First-principles data

## amorphous InGaZnO4 cooled from the melt at 270 K/ps, Ga atom (with a share of the trapped electrons; neighbours O at 1.89, 1.93 and 1.98 Å; nearest metal Zn at 2.56 Å; 1.68 Å from the defect) at an O vacancy (charge 0; the missing O was bonded to 1 In, 1 Ga and 2 Zn; nearest metals Zn at 1.7 Å, Zn at 1.7 Å, Ga at 1.7 Å, In at 2.4 Å and In at 3.4 Å)
LAK on r2SCAN geometries results
remark: such values missed their lab check; a learned potential made the glass; includes a lasting rearrangement of the glass
gallium-71 quadrupolar coupling C_Q: 34.2 MHz
electric field gradient asymmetry parameter: 0.31